Calculated properties

gaseous ZrCl3I, name: trichloroiodozirconium | binary-encounter-Bethe (BEB) theory on G0W0 levels//ωB97X-D3(BJ) (remark: not checked against measurements) | total EI cross section (12 eV) 0.578 Å² | total EI cross section (15 eV) 3.55 Å² | total EI cross section (20 eV) 8.60 Å² | total EI cross section (30 eV) 14.7 Å² | total EI cross section (50 eV) 18.9 Å² | total EI cross section (70 eV) 19.4 Å²
gaseous Nb(vinyl)F4, name: tetrafluoro(vinyl)niobium | G0W0@ωB97X-D3(BJ)//ωB97X-D3(BJ) (remark: not checked against measurements) | binding energy of occupied level 1, counted from the highest, with levels of like energy grouped 11.3 eV | binding energy of occupied level 2, counted from the highest, with levels of like energy grouped 11.6 eV | binding energy of occupied level 3, counted from the highest, with levels of like energy grouped 14.4 eV | binding energy of occupied level 4, counted from the highest, with levels of like energy grouped 14.8 eV | binding energy of occupied level 5, counted from the highest, with levels of like energy grouped 15.0 eV | binding energy of occupied level 6, counted from the highest, with levels of like energy grouped 15.5 eV
initially bare Al(100), after adsorbing 3.1 I per nm², 1.27 nm² cell | r2SCAN+rVV10 (remark: a rebuilt layer, which a real surface needn't reach; from a provisional projection) | avg. ICOHP(Al–Al) of intact backbonds before modification (lifted surface Al bound to 1 added I) -2.57 eV | average ICOHP per intact back bond to Al on the modified surface (raised surface Al coordinated by 1 added I) -2.95 eV
a single B adatom on Os(0001) | transition-state theory on r2SCAN+rVV10 (remark: this method missed its lab check on barriers) | per-path rate constant for hopping in the lowest-barrier direction at 25 °C 220 s⁻¹ | per-path rate constant for hopping in the lowest-barrier direction at 100 °C 31000 s⁻¹ | per-path rate constant for hopping in the lowest-barrier direction at 250 °C 8.5e+06 s⁻¹ | per-path rate constant for hopping in the lowest-barrier direction at 400 °C 1.9e+08 s⁻¹
H-covered AlN(0001)-(2×2) surface with N adatoms, reaction Ga(C2H5)3(g) + H* → Ga(C2H5)2* + C2H6(g) (exchange with a surface group; the molecule's C atom bonds to the surface group's H atom, and the rest of the molecule stays on the surface) at a surface N adatom, 1.00 nm² slab cell | ωB97M-V//r2SCAN+rVV10 (remark: not checked against measurements; a higher saddle may lie on the way; a lower path may exist; the saddle covers only a later part of the step) | energy barrier measured from the start of the path 1.56 eV | energy of the transition state above the separated reactants -0.84 eV
O vacancy near the interface of orthorhombic Hf₀.₅Zr₀.₅O₂(100) on amorphous Al₂O₃, 5.1 Å deep in the a-Al₂O₃ layer measured from interface 1, bonded to 3 Al | HSE06 hybrid DFT (remark: one site in one model; a metastable level; this method missed its lab check; includes rebonding) | vertical transition level εv(0 → +1) above the orthorhombic Hf₀.₅Zr₀.₅O₂ valence band maximum 2.55 eV | Franck-Condon relaxation energy in charge state +1 after the vertical transition from 0 1.74 eV | ΔQ between the relaxed geometries of charge states +1 and 0 7.6 amu^½ Å
rupture of the Hf–N linkage of Hf(OH)₃-NH₂, a molecular model of the oxidised hafnium nitride surface, by the F⁻ anion in aqueous medium, plus 3 explicit H2O, etchant conc. 1 M, route beginning with attachment of the incoming group to the metal | ωB97M-V/SMD//B3LYP-D4 (remark: this method missed its lab check; includes the metal's uptake of water; the metal may hold too few waters) | electronic energy change on forming the reactant complex from the isolated reactants -186.3 kJ/mol | ΔE‡_el (separated reactants → TS1, Hf-F bond formation) -164.6 kJ/mol | electronic energy of the uncleaved intermediate with a new non-water group attached to the metal, relative to the sum of the isolated reactant energies -216.2 kJ/mol | electronic energy of TS2 (Hf-N bond cleavage) relative to the separated reactants -175.5 kJ/mol | electronic energy of the post-reaction complex with respect to the separated reactants -203.7 kJ/mol
Ge–O bond cleavage by aqueous F⁻ in Ge(OH)₃-OSiH₃ (a cluster model of SiGe oxide), associative attack at 1 molar etchant, with 4 more water molecules included explicitly | ωB97M-V/C-PCM//B3LYP-D4 (remark: this method missed its lab check) | relative Gibbs energy of the pre-reactive complex (25 °C, separated reactants as zero) -1.9 kJ/mol | ΔG of TS1 for Ge-F bond formation at 25 °C with respect to the separate reactants 10.1 kJ/mol | relative Gibbs energy of the intermediate adduct (25 °C, separated reactants taken as zero) -11.3 kJ/mol | ΔG‡(TS2) with respect to the separated reactants for Ge–O bond scission at 25 °C 43.5 kJ/mol | Gibbs free energy of the product complex relative to the separated reactants at 25 °C 3.9 kJ/mol
Rh(acac)3 adsorbed on Al/Rh-terminated RhAl(110), acac: acetylacetonate | detailed balance with unit sticking on optB88-vdW//rev-vdW-DF2 (remark: the same calculation in rev-vdW-DF2 missed its lab check on binding energies) | log10 of the desorption rate constant in s⁻¹ at 200 °C 5.3 | log10 of the desorption rate constant in s⁻¹ at 300 °C 8.3 | log10 of the desorption rate constant in s⁻¹ at 400 °C 10.4
P-doped CdTe (F-43m, 9.0×10²⁰ cm⁻³, 6.25% of Te sites substituted), periodic doping, neutral charge state, lattice vectors held at pristine r2SCAN+rVV10 values, SOC off | LAK on r2SCAN geometries (remark: not checked against measurements) | p/NA 1
Si, In_Si-Cᵢ complex, total magnetization (μB): 1 for q = 0, 0 for q = -1 | HSE06 hybrid DFT (remark: such barriers missed their lab check, and real ones can be far lower) | classical activation energy for electron capture at charge 0, from the CC diagram 0.38 eV | Marcus activation energy for electron capture by the defect in charge state 0 0.36 eV | Eb (Marcus), hole capture, q = -1 0.77 eV
H₂O₂ oxidation of the Si-Si bond in SiF₃-SiF₃, a cluster model of silicon, in water, 3 extra explicit H2O, [etchant] = 1 M, multistep oxidation pathway | ωB97M-V/SMD//B3LYP-D4 (remark: this method missed its lab check; no saddle was found, so a constrained structure stands in for it) | SCF energy of TS6 relative to the separated reactants, Si-O bond rupture -57.5 kJ/mol
S at the coincidence interface of Ir(111) with Ta-terminated WC-type TaN(0001), one solute atom per 1.02 nm², matched at 16:13 surface cells, rotated by 13.9°, TaN strained by 2.7% and 2.7% | RPBE (remark: not checked against measurements; an idealized interface, with no sites tried inside the TaN) | segregation energy at the most stable site, relative to a substitutional site in bulk Ir (negative = favorable segregation) -1.15 eV
Ni₂Al₃ [P3̄m1], vacancy-mediated migration of Re, substituting for Ni, as a complex with a vacant Ni site | PBEsol on r2SCAN geometries (remark: the same calculation in r2SCAN missed its lab check) | extrinsic diffusion activation energy (fixed vacancy concentration) 2.17 eV
clean (111) surface of iridium, gain peak (mostly the antisymmetric C-H stretch of CH3 bonded to C) in the infrared difference spectrum (after less before, reacting groups only, field normal to the surface, 20 cm-1 line width) of the step Ru(EtCp)2 → C14H17Ru* + H* (Ru(EtCp)2 dissociates at a C-H bond of an ethyl's CH3), lateral cell size 1.0 nm² | r2SCAN+rVV10 (remark: such values missed their lab check in r2SCAN+rVV10; the product may have lower forms) | band position (harmonic approximation) 3067 cm-1
the gas-phase protolysis BCl2CH3 + HCl → BCl3 + CH4 | transition-state theory with Eckart tunneling on r2SCAN-D4//ωB97X-D3(BJ) (remark: the same calculation in ωB97M-V missed its lab check on rates) | log10 rate constant (cm3 molecule-1 s-1, 100 °C, high-P limit) -29.0 | log10 rate constant (cm3 molecule-1 s-1, 200 °C, high-P limit) -25.7 | log10 rate constant (cm3 molecule-1 s-1, 300 °C, high-P limit) -23.5 | log10 rate constant (cm3 molecule-1 s-1, 400 °C, high-P limit) -21.9